Calculated properties

Mg2PdSn2 (space group I41/amd, tetragonal), (001) surface plane, 4.9 Å slab | DFT-r2SCAN | surface energy 0.79 J/m2
V3MnIr4 (space group Cmmm, orthorhombic) | DFT-PBEsol | a 7.224 Å | b 7.676 Å | lattice parameter c 3.826 Å
MgZn5O6 (space group C2/m, monoclinic), (100) surface plane, 6.4 Å slab | r2SCAN+D4 | ionization energy 5.13 eV
ZrMo3Hf2Ta2C4N4 (space group C2/m, monoclinic) | DFT-r2SCAN | DOS near EF (about ±0.4 eV) 0.337 states/eV per atom
Ni3C (space group R-3c, rhombohedral), substitutional Re impurity at the Ni site (Re_{Ni}), sublattice concentration 1/24 | MS-B86bl | DOS near EF (about ±0.4 eV) 0.599 states/eV per atom
Cd2Hg2Zn3Te7 (space group Cm, monoclinic), substitutional As impurity at the Te site (As_{Te}) (site 2 of 7), sublattice concentration 1/21 | vdW-DF3-opt1 (remark: doubtful: it includes the strain energy of another functional's geometry) | energy of substitution 0.95 eV
Sn5S6 (space group C2/m, monoclinic), (110) surface plane, 11.8 Å slab | MACE-MPA-0 (machine-learned potential) (remark: doubtful: the cells may differ in a second way, such as a distortion that only some of them made, so their differences needn't come from the stated change) | surface energy 0.07 J/m2
Y3Sc3RuBi2 (space group P31m, trigonal), substitutional Pb impurity at the Bi site (Pb_{Bi}), sublattice concentration 1/6 | DFT-HSE06 | energy of substitution 0.48 eV